Calculated properties

orthorhombic Y4Al3Sn [Pmm2, orthorhombic] was studied in DFT (r2SCAN), where its incompressibility equals 67 GPa.